Calculated properties

With r²SCAN, we obtain for triclinic Zr2ON2 (#1) an electron effective mass of 0.70 m₀.
With r²SCAN, we obtain for monoclinic CsRbGeO3 (#12) an electron effective mass of 0.43 m₀.
With r²SCAN, we obtain for Na5GeAs3 (P21/c) an electron effective mass of 0.87 m₀.
With r²SCAN, we obtain for Ag2ZnGeSe4 (I-4) an electron effective mass of 0.11 m₀.
Calculations on monoclinic PdAu2F8 (#14) with r²SCAN yield an electron effective mass of 5.10 m₀.
With r²SCAN+rVV10, we obtain for rhombohedral Na2ICl (#166) an electron effective mass of 0.38 m₀.
With r²SCAN, we obtain for trigonal PbFeIO6 (#149) an electron effective mass of 4.60 m₀.
With r²SCAN+rVV10, we obtain for tetragonal Rb2AsBr5 (#107) an electron effective mass of 0.66 m₀.
With r²SCAN+rVV10, we obtain for SrAu2GeSe2S2 (C2) an electron effective mass of 0.31 m₀.
Calculations on SbBrO2F6 (P2/c) with r²SCAN+rVV10 yield an electron effective mass of 2.80 m₀.
With r²SCAN+U, we obtain for monoclinic NaFe2Mo2O8(OH)·H2O (#8) an electron effective mass of 5.40 m₀.
Calculations on orthorhombic CsAu2SbSe4 (#23) with r²SCAN+rVV10 yield an electron effective mass of 0.86 m₀.
With r²SCAN, we obtain for orthorhombic Na2PbPa2O7 (#44) an electron effective mass of 8.40 m₀.
With r²SCAN+U, we obtain for monoclinic Ac2ScCrO6 (#14) an electron effective mass of 1.20 m₀.
Calculations on orthorhombic AgBiSF2 (#63) with r²SCAN yield an electron effective mass of 0.57 m₀.
With r²SCAN+U+rVV10, we obtain for K6FeBr8 (I4/mmm) an electron effective mass of 38.00 m₀.
Calculations on monoclinic PbSnI4 (#12) with r²SCAN+rVV10 yield an electron effective mass of 0.37 m₀.
Calculations on triclinic C9H12BrNO3S (#2) with r²SCAN+rVV10 yield an electron effective mass of 8.50 m₀.
With r²SCAN, we obtain for Rb2LaReN4 (I-4) an electron effective mass of 0.72 m₀.
With r²SCAN+rVV10, we obtain for monoclinic Bi(TeO3)I (#14) an electron effective mass of 0.95 m₀.
Calculations on K3IBr2 (P-3m1) with r²SCAN+rVV10 yield an electron effective mass of 0.38 m₀.
Calculations on orthorhombic La3NBr6 (#61) with r²SCAN+rVV10 yield an electron effective mass of 14.00 m₀.
Calculations on triclinic Na3Mn2InS6 (#2) with r²SCAN yield an electron effective mass of 2.10 m₀.
Calculations on monoclinic NaErO2 (#15) with r²SCAN yield an electron effective mass of 0.42 m₀.
With r²SCAN, we obtain for rhombohedral caesium iodate (CsIO3) (#160) an electron effective mass of 0.70 m₀.
With r²SCAN+rVV10, we obtain for monoclinic Sn2SiS4 (#8) an electron effective mass of 0.49 m₀.
With r²SCAN+rVV10, we obtain for rhombohedral Na2MgSnBr6 (#146) an electron effective mass of 0.97 m₀.
Calculations on trigonal GeAs4Te7 (#164) with r²SCAN+rVV10 yield an electron effective mass of 0.13 m₀.
Calculations on trigonal TlCuTcBr6 (#149) with r²SCAN+rVV10 yield an electron effective mass of 4.10 m₀.
With r²SCAN+rVV10, we obtain for trigonal BaCa2S3 (#164) an electron effective mass of 0.45 m₀.
Calculations on triclinic Co(C4H6N8)(N3)2 (#2) with r²SCAN+rVV10 yield an electron effective mass of 38.00 m₀.
With r²SCAN+rVV10, we obtain for orthorhombic Sr3SbAs (#59) an electron effective mass of 0.55 m₀.